According to HSE06, SrHgF4 [Cmcm] has a computed band gap of 3.4 eV.

According to r²SCANh, Ca2BiNbO6 [C2/m] has a computed band gap of 2.9 eV.

At the rVV10 level, C3I3As3 [R-3c] (at 3 GPa) shows a computed band gap of 1.0 eV.

At the rev-vdW-DF2 level, Cr2AlInSe6 [Cm] (alternating spin-up and spin-down (001) planes) shows a computed band gap of 0.6 eV.

According to B3LYP, InAl5As3P3 [P3m1] (under uniaxial strain of -2.25% in the [11-20] direction, other dimensions fixed) has a computed band gap of 1.7 eV.

At the HSE06 level, SnSi5 [R32] shows a computed band gap of 0.9 eV.

At the DD-r²SCANH level, Sn3Si2GeN8 [Cm] (external pressure of 10 GPa) shows a computed band gap of 3.1 eV.

At the r²SCAN+D3(BJ) level, VS2H [R3m] (uniaxial [1-100] strain of +3%) shows a computed band gap of 0.9 eV.

According to HSE03, sodium tetrafluoroaurate (NaAuF4) [P4/mmm] has a computed band gap of 0.0 eV.

According to TM, Cs2HfF4Cl2 [C2/m] (remark: doubtful: it relaxed to a cell whose proportions differ from the given one's by over 8%) has a computed band gap of 5.8 eV.

At the AM05 level, Mg2ZrSiO6 [R3] shows a computed band gap of 4.5 eV.

According to vdW-DF3-opt1, laitakarite (Bi4Se3) has a computed band gap of 0.0 eV.

According to PBEsol+DMFT, FePd3Ni4 [Immm] has a computed band gap of 0.0 eV.

According to MS1, germanium(IV) iodide (GeI4) [I-42m] has a computed band gap of 2.0 eV.

According to vdW-DF, NbRu4Al3 [P4/mmm] has a computed band gap of 0.0 eV.

At the PBEsol level, Sc4C3 [I-43d] shows a computed band gap of 0.2 eV.

At the DD-RSH-CAM level, RuCuC5N6O [I4mm] shows a computed band gap of 5.7 eV.

At the evGW0@r²SCAN level, SrTi3O7 [P2_1/m] shows a computed band gap of 4.8 eV.

At the WC level, hexagonal lanthanum oxysulfide (uniaxial [1-100] strain of -3%) shows a computed band gap of 2.8 eV.

In experiments on PtS (tetragonal, B17, P42/mmc), the band gap is 0.64 eV (polycrystal, thermal gap, p-type). According to LDA, platinum monosulfide (PtS) [P4_2/m] (ε_biax = -1% in the (100) plane) (remark: doubtful: the gap is so narrow that the bands may be crossed or inverted) has a computed band gap of 0.1 eV.

According to LDA, Ir8Ni [I4/mmm] (uniaxial [100] strain of -0.75%) has a computed band gap of 0.0 eV.

At the MS2 level, CuGa2PSe2 [I-4m2] shows a computed band gap of 0.5 eV.

According to PBEsol, BaAu [Pnma] (uniaxial [010] strain of -0.75%) has a computed band gap of 0.0 eV.

According to rev-vdW-DF2, AlVSe4 [P2/m] (constrained to the AlTaSe4 lattice) has a computed band gap of 0.0 eV.